Simulation summary

Cu₃Sn, slab cut parallel to the (001) plane, ~10 Å thick by GGA-PBEsol => work function 4.42 eV
monoclinic ZrTi₄Mn in C2/m, (010)-oriented surface, film 8.9 angstroms in thickness by HSE (remark: doubtful: it includes the strain energy of another functional's geometry) => surface energy per unit area 2.16 J/m^2
monoclinic Mg₃Pt₄Zn in C2/m, Hg atom occupying a Zn lattice site (Hg(Zn)), site fraction 1/4 by r2SCAN+SOC => average DOS within approximately ±0.4 eV of the Fermi level 0.243 states/eV per atom
BaTl2S2 in R-3m, Zn substituting for Tl, 1 in 14 by r²SCAN (remark: doubtful: it includes the strain energy of another functional's geometry) => substitution energy E_sub 1.05 eV
tetragonal Ta₂Mo₃ in P4/mmm, (110)-oriented surface, film 6.7 angstroms in thickness by HSE (remark: doubtful: it includes the strain energy of another functional's geometry) => surface energy per unit area 3.23 J/m^2
rhombohedral Ba₂PtSi in R3m, neutral missing Si atom (v(Si)), calculated in a cell of 28 atoms by r²SCAN => mean outward NN displacement Δr around the defect 0.339 Å, largest displacement of a host atom 0.340 Å
CaTiIrGa in F-43m by r2SCAN+SOC => cell volume per atom 16.6 Å³ per atom
orthorhombic TaCoSi in Pnma, Al atom occupying a Si lattice site (Al(Si)), site fraction 1/8 by MS-PBEl => average DOS within approximately ±0.4 eV of the Fermi level 0.452 states/eV per atom